Computed values

Within r²SCAN, a Zn atom (bonded to 5 O; 3.41 Å from the defect) at an O vacancy (charge 0; the missing O was bonded to 2 In and 2 Zn; nearest metals Zn at 1.7 Å, In at 2.2 Å, In at 2.6 Å, Zn at 3.0 Å and Ga at 3.1 Å) in a-In–Ga–Zn–O with cation ratio In:Ga:Zn = 1:1:2 (remark: such values missed their lab check; a learned potential made the glass) is found to have a quadrupole coupling C_Q of ⁶⁷Zn of 29.5 MHz and a field-gradient asymmetry η of 0.78.

Within LAK on r2SCAN geometries, a Zn atom (bonded to 2 O and 2 H; to 3 O without the defect; 1.61 Å from the defect) at an O vacancy holding two H (charge 0; as two H on metals; the missing O was bonded to 3 Zn; nearest metals Zn at 1.6 Å, Zn at 2.1 Å, Zn at 2.3 Å, Zn at 3.1 Å and In at 3.7 Å) in amorphous InGaZnO4 generated with a cooling rate of 270 K/ps (remark: such values missed their lab check; a learned potential made the glass) is found to have a quadrupole coupling C_Q of ⁶⁷Zn of 27.4 MHz.

Within HSE06 on r2SCAN geometries, a Zn atom (neighbours O at 1.86, 1.92 and 1.95 Å; nearest metal Zn at 2.73 Å; 2.51 Å from the defect) at an O vacancy (charge +2; the missing O was bonded to 4 Zn; nearest metals Zn at 2.1 Å, Zn at 2.4 Å, Zn at 2.5 Å, Zn at 2.9 Å and Ga at 3.0 Å) in amorphous gallium zinc oxide with an atomic Ga:Zn ratio of 1:2 (remark: such values missed their lab check; a learned potential made the glass; includes a lasting rearrangement of the glass) is found to have a quadrupole coupling C_Q of ⁶⁷Zn of 48.2 MHz and a field-gradient asymmetry η of 0.47.

A Zn atom (bonded to 4 O; 3.52 Å from the defect) at an O vacancy holding two H (charge +2; as one H on metal and a hydroxyl; the missing O was bonded to 1 In, 1 Ga and 2 Zn; nearest metals Zn at 1.7 Å, Ga at 2.0 Å, Zn at 2.1 Å, In at 3.0 Å and Ga at 3.4 Å) in a-In–Ga–Zn–O with cation ratio In:Ga:Zn = 3:1:2 was studied in r²SCAN (remark: such values missed their lab check; a learned potential made the glass; includes a lasting rearrangement of the glass), where its quadrupole coupling C_Q of ⁶⁷Zn equals 20.4 MHz and its field-gradient asymmetry η equals 0.63.

Within r²SCAN, a Zn atom (bonded to 4 O; 2.79 Å from the defect) at interstitial H (charge +1; as a hydroxyl; nearest metals Zn at 2.3 Å, Zn at 2.4 Å, Zn at 2.5 Å, Zn at 2.6 Å and In at 2.7 Å) in a-In–Ga–Zn–O with cation ratio In:Ga:Zn = 1:1:4 (remark: such values missed their lab check; a learned potential made the glass; the sign means little, as η is near 1) is found to have a quadrupole coupling C_Q of ⁶⁷Zn of -9.0 MHz and a field-gradient asymmetry η of 0.99.

Within r2SCAN with semicore states, a Zn atom (bonded to 4 O at 1.97 to 2.07 Å) in a-In–Ga–Zn–O with cation ratio In:Ga:Zn = 4:2:3 (defect-free quenched configuration #5) (remark: such values missed their lab check; a learned potential made the glass) is found to have a quadrupole coupling C_Q of ⁶⁷Zn of -9.8 MHz.

A Zn atom (bonded to 4 O; 3.67 Å from the defect) at interstitial H (charge +1; as a hydroxyl; nearest metals Zn at 2.5 Å, Zn at 2.5 Å, Zn at 2.5 Å, In at 2.6 Å and Zn at 3.1 Å) in a-In–Ga–Zn–O with cation ratio In:Ga:Zn = 1:3:6 was studied in LAK on r2SCAN geometries (remark: such values missed their lab check; a learned potential made the glass), where its quadrupole coupling C_Q of ⁶⁷Zn equals 25.5 MHz.

Within r²SCAN, a Zn atom (bonded to 4 O; 2.63 Å from the defect) at interstitial H (charge +1; as a hydroxyl; nearest metals Zn at 2.3 Å, In at 2.4 Å, In at 2.5 Å, Zn at 2.6 Å and In at 3.0 Å) in a-In–Ga–Zn–O with cation ratio In:Ga:Zn = 5:1:6 (remark: such values missed their lab check; a learned potential made the glass) is found to have a quadrupole coupling C_Q of ⁶⁷Zn of 26.9 MHz and a field-gradient asymmetry η of 0.89.

Within LAK on r2SCAN geometries, a Zn atom (bonded to 5 O; to 4 O without the defect; 2.62 Å from the defect) at an O vacancy holding two H (charge +2; as one H on metal and a hydroxyl; the missing O was bonded to 2 Ga and 1 Zn; nearest metals Ga at 1.7 Å, Ga at 2.1 Å, Zn at 2.2 Å, Zn at 3.3 Å and Zn at 3.5 Å) in amorphous Ga-Zn oxide (Ga:Zn = 1:1) (remark: such values missed their lab check; a learned potential made the glass) is found to have a quadrupole coupling C_Q of ⁶⁷Zn of -38.3 MHz.

Within r²SCAN, a Zn atom (bonded to 3 O and 1 H; to 4 O without the defect; 1.69 Å from the defect) at an O vacancy holding two H (charge 0; as two H on metals; the missing O was bonded to 1 Ga and 3 Zn; nearest metals Zn at 1.7 Å, Zn at 1.9 Å, Zn at 1.9 Å, Ga at 2.4 Å and In at 3.5 Å) in a-In–Ga–Zn–O with cation ratio In:Ga:Zn = 1:2:1 (remark: such values missed their lab check; a learned potential made the glass; includes a lasting rearrangement of the glass) is found to have a quadrupole coupling C_Q of ⁶⁷Zn of 23.6 MHz and a field-gradient asymmetry η of 0.89.

Within r²SCAN, a Zn atom (bonded to 4 O; 2.86 Å from the defect) at an O vacancy (charge +2; the missing O was bonded to 1 Ga and 2 Zn; nearest metals Ga at 1.9 Å, Zn at 2.9 Å, Ga at 2.9 Å, Zn at 3.0 Å and Zn at 3.1 Å) in amorphous gallium zinc oxide with an atomic Ga:Zn ratio of 2:1 (remark: such values missed their lab check; a learned potential made the glass) is found to have a quadrupole coupling C_Q of ⁶⁷Zn of -28.0 MHz and a field-gradient asymmetry η of 0.73.

A Zn atom (bonded to 4 O; 3.90 Å from the defect) at interstitial H (charge +1; as a hydroxyl; nearest metals Zn at 2.3 Å, In at 2.7 Å, Zn at 2.7 Å, Zn at 2.8 Å and In at 2.8 Å) in amorphous indium zinc oxide with an atomic In:Zn ratio of 1:3 was studied in HSE06 on r2SCAN geometries (remark: such values missed their lab check; a learned potential made the glass), where its quadrupole coupling C_Q of ⁶⁷Zn equals -16.9 MHz.

A Zn atom (neighbours O at 1.90, 1.91 and 2.02 Å; H at 1.70 Å; nearest metal In at 2.97 Å; 1.7 Å from the defect) at an O vacancy holding one H (charge +1; as H on metal; the missing O was bonded to 3 In and 1 Zn; nearest metals Zn at 1.9 Å, In at 2.2 Å, In at 2.4 Å, In at 2.6 Å and In at 3.5 Å) in amorphous In-Ga-Zn oxide (In:Ga:Zn = 2:1:1) was studied in HSE06 on r2SCAN geometries (remark: such values missed their lab check; a learned potential made the glass), where its quadrupole coupling C_Q of ⁶⁷Zn equals 19.6 MHz and its field-gradient asymmetry η equals 0.24.

A Zn atom (bonded to 3 O and 1 H; to 4 O without the defect; 1.66 Å from the defect) at interstitial H (charge -1; as H on metal; nearest metals Zn at 1.6 Å, Zn at 1.7 Å, Zn at 2.9 Å, In at 2.9 Å and Ga at 3.0 Å) in a-In–Ga–Zn–O with cation ratio In:Ga:Zn = 5:1:3 was studied in LAK on r2SCAN geometries (remark: such values missed their lab check; a learned potential made the glass; usually not the lowest form at this charge; the sign means little, as η is near 1), where its quadrupole coupling C_Q of ⁶⁷Zn equals 17.1 MHz.

A Zn atom (bonded to 5 O at 2.01 to 2.18 Å) in amorphous In-Ga-Zn oxide (In:Ga:Zn = 4:1:1) (defect-free, quenched sample 2) was studied in HSE06 on r2SCAN geometries (remark: such values missed their lab check; a learned potential made the glass), where its quadrupole coupling C_Q of ⁶⁷Zn equals 26.7 MHz.

Within LAK on r2SCAN geometries, a Zn atom (bonded to 3 O; to 4 O without the defect; 2.75 Å from the defect) at an O vacancy (charge +2; the missing O was bonded to 4 Zn; nearest metals Zn at 2.3 Å, Zn at 2.7 Å, Zn at 2.8 Å, Zn at 3.4 Å and Zn at 3.7 Å) in amorphous Ga-Zn oxide (Ga:Zn = 1:5) (remark: such values missed their lab check; a learned potential made the glass) is found to have a quadrupole coupling C_Q of ⁶⁷Zn of 56.4 MHz.

Within r²SCAN, a Zn atom (bonded to 4 O; 3.53 Å from the defect) at an O vacancy holding one H (charge -1; as H on metal; the missing O was bonded to 1 In and 2 Ga; nearest metals Ga at 2.0 Å, In at 2.1 Å, Ga at 2.2 Å, Ga at 2.6 Å and Ga at 3.4 Å) in a-In–Ga–Zn–O with cation ratio In:Ga:Zn = 2:3:1 (remark: such values missed their lab check; a learned potential made the glass; it may ionize in a larger cell; metals trap two of the electrons, and in HSE06 such forms are almost never as stable as charge +1; the sign means little, as η is near 1) is found to have a quadrupole coupling C_Q of ⁶⁷Zn of 19.7 MHz and a field-gradient asymmetry η of 0.95.

Within HSE06 on r2SCAN geometries, a Zn atom (bonded to 4 O at 1.85 to 2.05 Å) in a-In–Ga–Zn–O with cation ratio In:Ga:Zn = 1:3:2 (defect-free quenched configuration #1) (remark: such values missed their lab check; a learned potential made the glass) is found to have a quadrupole coupling C_Q of ⁶⁷Zn of -29.2 MHz.

Within LAK on r2SCAN geometries, a Zn atom (bonded to 4 O at 1.99 to 2.10 Å) in a-In–Ga–Zn–O with cation ratio In:Ga:Zn = 2:2:1 (defect-free quenched configuration #5) (remark: such values missed their lab check; a learned potential made the glass) is found to have a quadrupole coupling C_Q of ⁶⁷Zn of -15.0 MHz.

A Zn atom (bonded to 5 O; 3.16 Å from the defect) at interstitial H (charge +1; as a hydroxyl; nearest metals Ga at 2.6 Å, In at 2.6 Å, In at 2.6 Å, In at 3.0 Å and Zn at 3.2 Å) in a-In–Ga–Zn–O with cation ratio In:Ga:Zn = 3:1:1 was studied in LAK on r2SCAN geometries (remark: such values missed their lab check; a learned potential made the glass; the sign means little, as η is near 1), where its quadrupole coupling C_Q of ⁶⁷Zn equals 21.9 MHz.

A Zn atom (bonded to 4 O; 2.64 Å from the defect) at interstitial H (charge -1; as H on metal; nearest metals Zn at 1.6 Å, In at 2.1 Å, In at 2.3 Å, Zn at 2.6 Å and Zn at 3.1 Å) in amorphous In-Zn oxide (In:Zn = 1:1) was studied in r²SCAN (remark: such values missed their lab check; a learned potential made the glass; usually not the lowest form at this charge; includes a lasting rearrangement of the glass), where its quadrupole coupling C_Q of ⁶⁷Zn equals 17.9 MHz and its field-gradient asymmetry η equals 0.71.